{"formula": "trigonal GePbC", "sg": "P-3m1, trigonal", "xc": "rVV10", "remark": "doubtful: it includes the strain energy of another functional's geometry", "enthalpy of formation [eV atom⁻¹]": 0.86}
{"formula": "monoclinic C₄H₂N₄S₄", "sg": "C2/c, monoclinic", "case": "under an applied pressure of 1.5 GPa", "xc": "r²SCAN+D3(BJ)-ATM", "average electron effective mass [m0]": 2.68}